{"compound": "MgCu2SiS4", "space_group": "Pmn21", "system": "Ta substituting for Mg, 1 in 4", "experiment": "undoped MgCu2SiS4 (orthorhombic, Pmn21): band gap 3.2 eV", "method": "HSE06", "calculated widest gap near the Fermi level [eV]": 1.422, "calculated gap between filled and empty levels [eV]": 1.017, "net spin moment of the cell [μB]": 1, "largest spin moment on one atom [μB]": 0.567}
{"compound": "(001) intermetallic Nb2Cu surface", "space_group": "#129", "system": "9.0-Å-thick slab", "method": "r2SCAN+SOC", "remark": "doubtful: it includes the strain energy of another functional's geometry", "surface energy [J/m2]": 3.00}